compound, symmetry, system, functional, remark, result, experiment
monoclinic AgInSe2, P2_1, -, r2SCAN+rVV10, doubtful: the gap is so narrow that the bands may be crossed or inverted, theoretical electronic band gap 0.1 eV, "AgInSe2 (chalcopyrite, I-42d): band gap = 1.2 eV (298 K)"
rhombohedral CoNi5Pd2, R3m, -, MACE-MPA-0 (machine-learned potential), -, modulus of rigidity (Hill average) 88.66 GPa; aggregate Young's modulus Y (VRH) 231.7 GPa; C11 337.1 GPa; C12 147.9 GPa; C13 118.1 GPa; C33 354.7 GPa, -
rhombohedral O9PbTi8, R3m, middle pair, r2SCAN+SOC, doubtful: it includes the strain energy of another functional's geometry, pair interaction energy (negative = attractive) -0.844 eV, -
tetragonal AlFe2Mn, I4/mmm, -, optB88-vdW, -, maximum local spin moment 2.090 μ_B, -
Cd4Zn4Se7Te, Pm, "In substituting for Zn (site 4 of 4), 1 in 8", DFT (r2SCAN), "doubtful: the moment doesn't fit the electron count, so bands are partly filled on this k-mesh", theoretical max. energy gap near EF 0.669 eV; theoretical gap between the highest occupied and lowest unoccupied levels 0.000 eV, -
cubic VW(111) surface, Fd-3m, 14.1 Å thin film, MGGAC, -, electron work function 4.0 eV, -
orthorhombic CoK2S2, Ibam, "K-site Sr, substituted fraction x = 1/12", hybrid DFT (HSE06), not the ground state, unit-cell parameter a 6.692 Å; cell parameter along the b axis 12.63 Å; unit cell dimension c 6.147 Å; average distance from the dopant site to its 10 nearest neighbors 3.304 Å; change in average atomic volume -1.967 %, -
A15 PdV3, -, "Pd-site Ga, Ga doping level: 25%", DFT (PBEsol), -, DOS within ~0.4 eV of EF 1.129 states/eV per atom, -
tetragonal La2MgO6Si, I4/m, -, DFT (PBEsol), -, V/N 11 A^3/atom, -
cubic MnTiW2, F-43m, -, hybrid DFT (HSE06), -, DOS within ~0.2 eV of EF 0.684 states/eV per atom; mean Fermi velocity ⟨vF⟩ 4.540 10⁵ m/s, -
rhombohedral Se6Sn2V, R-3, "two-dimensional (2D) nanosheet, 1-layer-thick film", HSE12s, not the ground state; doubtful, electron work function 5.9 eV, -
Cu2HgSnTe4, I-42m, "Mn substituting for Hg, 1 in 4", DFT (LDA), -, total spin moment per cell 4.96 μ_B; maximum local spin moment 4.605 μ_B, -
tetragonal Ca2O7Ru2, I4_1/amd, "O-site Cl (next to 4 Ca), substituted fraction x = 1/28", DFT (PBEsol), -, substitutional energy 0.8 eV, -
orthorhombic B4RuU, Cmmm, -, BEEF-vdW, -, DOS within ~0.4 eV of EF 0.957 states/eV per atom, -
SrCaNH, Imma, -, MS2, -, formation energy per atom -0.8 eV atom⁻¹, -
Cd5Se4Te, I-4, "(100) surface, 9.7 Å film", GAM, -, electron affinity 4.4 eV, -
monoclinic BW, C2/c, "W-site Pb, substituted fraction x = 1/14", r2SCAN+rVV10+SOC, doubtful: it includes the strain energy of another functional's geometry, substitutional energy 7.4 eV, -
monoclinic CaClO2Y, C2/m, "Cl-site Br, substituted fraction x = 1/6", DFT (r2SCAN), -, theoretical max. energy gap near EF 4.679 eV; theoretical gap between the highest occupied and lowest unoccupied levels 4.679 eV, -
orthorhombic HfZn4Zr, Immm, -, PET-OMAD-S (machine-learned potential), -, V/N 16 A^3/atom, -
trigonal Hf2NbS10Zr2, P3m1, "neutral S vacancy (site 8 of 10), calculated in a cell of 45 atoms", r2SCAN+rVV10, -, DOS within ~0.4 eV of EF 0.366 states/eV per atom, -
tetragonal CoFe2Ni4, I4/mmm, -, r2SCAN+rVV10, doubtful: it includes the strain energy of another functional's geometry, formation energy per atom 0.0 eV atom⁻¹, -
monoclinic S8V5, C2/m, "vanadium-site Bi (site 1 of 3), substituted fraction x = 1/10", DFT (PBEsol), -, substitutional energy 2.9 eV, -
Zr4AuIn3, P4/mmm, -, DFT (PBEsol), -, DOS within ~0.4 eV of EF 0.670 states/eV per atom, -
tetragonal Mo5Nb4Ta(110) surface, P4/mmm, 9.0 Å thin film, HISS, doubtful, DOS within ~0.2 eV of EF 0.649 states/eV per atom, -